First-principles data

We ran r2SCAN+rVV10 shifted to the HSE06 gap on GeBrF (P21/m) and found that its photon energy hν at the 10 per micron onset of direct absorption is 4.10 eV. When trigonal Ba3O9YZr2 (P-3m1, trigonal) is calculated with r2SCAN, the Curie point temperature is 66 K, the quadratic spin-wave dispersion coefficient is 533 meV Å² and the exchange stiffness constant is 0.89 pJ/m. We ran r2SCAN on monoclinic ordered ZnTe0.5S0.5 (Cm, monoclinic) and found that its S rms displacement from equilibrium along a, ⟨u_a²⟩^(1/2), at 298 K is 0.094 Å, its square root of the b-axis mean-square displacement of S at 298 K is 0.096 Å and its r.m.s. amplitude of thermal vibration of S along the c-axis at T = 298 K is 0.099 Å. We ran r2SCAN on rhombohedral IrMg3Zn8 (R3m, rhombohedral) and found that its iridium electric field gradient (V_zz) is -0.71 ×10²¹ V/m², its EFG asymmetry parameter η at the Ir site is 0.00, its size of the Ir NMR quadrupolar coupling C_Q is 14.1 MHz and its highest Ir NQR frequency is 7.04 MHz. When monolayer GaTe on Ag(100) is calculated with r2SCAN+rVV10, the vacuum-level shift ΔE_vac upon sheet adsorption is -0.266 eV. We ran r2SCAN on monoclinic Co2PtZr8 (C2/m, monoclinic) and found that its platinum electric field gradient (V_zz) is -10.7 ×10²¹ V/m² and its EFG asymmetry parameter η at the Pt site is 0.26. We ran GW (G0W0 from r2SCAN) on monoclinic Ba2Cu2O3 (C2/m, monoclinic) and found that its calculated E_gap is 3.7 eV. When holes in orthorhombic Ba5In4S7Te4 (Imm2, orthorhombic) is calculated with HSE06 + spin-orbit coupling, the 300 K Seebeck coefficient when doped to 1e+18 carriers per cubic centimeter is 464 μV K⁻¹, the 300 K Seebeck coefficient when doped to 1e+19 carriers per cubic centimeter is 266 μV K⁻¹, the 300 K Seebeck coefficient when doped to 1e+20 carriers per cubic centimeter is 84 μV K⁻¹ and the 300 K Seebeck coefficient when doped to 1e+21 carriers per cubic centimeter is 22 μV K⁻¹.